First-principles data

Task: estimate the r2SCAN ΔSCF on r2SCAN+rVV10 geometries result for a surface Ti atom (bonded to 5 O, and to O of the adsorbate; 0.8 Å below the adsorbate-free surface's top heavy atom; one of 2 alike) beside intact adsorbed RuO4 on clean anatase TiO2(101) (coverage = 0.86/nm2) (remark: its lab check passed, but had no case like this; less sure for a transition metal in a compound).
Answer: Ti 2p3/2 relative binding energy (substrate line set to zero) -0.11 eV, Ti 2p3/2 CLS in the initial-state approximation, relative to the substrate peak -0.32 eV and Ti 2p3/2 XPS shift due to final-state effects, measured from the substrate's own peak 0.21 eV

Task: estimate the RPBE ΔSCF on r2SCAN+rVV10 geometries result for a surface Ti atom (bonded to 8 Si, and to F of the adsorbate; 0.2 Å above the adsorbate-free surface's top heavy atom; one of 2 alike) beside reacted SF4 (split into S (on Si and Ti), 3 × F (on Ti) and F (on Si and Ti)) on bare (001) surface of C54-TiSi2 (coverage = 0.64/nm2) (remark: its lab check passed, but had no case like this; the thin slab distorts; the surface is metastable, as it has a lower form; other products may be lower).
Answer: Ti 2p3/2 relative binding energy (substrate line set to zero) 1.06 eV

Q: What does PBEsol ΔSCF on r2SCAN+rVV10 geometries give for a surface Ti atom (bonded to 5 N, and to O and Al of the adsorbate; 0.1 Å below the adsorbate-free surface's top heavy atom) beside the adsorbed product of the step AlMe2(OiPr) → AlMe(OiPr)* + Me* on pristine TiN (100) facet (coverage = 0.86/nm2) (remark: its lab check passed, but had no case like this; the program warned about the relaxation's electronic state; the product may have lower forms)?
A: The Ti 2p3/2 relative binding energy (substrate line set to zero) is -0.24 eV.

Task: estimate the RPBE ΔSCF on r2SCAN+rVV10 geometries result for a Ti atom (bonded to 4 N) of intact adsorbed Ti(NMe2)4 on bare (110)-oriented tungsten surface (coverage = 0.88/nm2) (remark: not checked against measurements; at best metastable, as a reacted form is lower; less sure for a transition metal in a compound).
Answer: core-level Ti 2p3/2 binding-energy shift (relative to Ti bonded to 4 N in gaseous Ti(NMe2)4, after adding the adsorbate-free surface's work function) -0.99 eV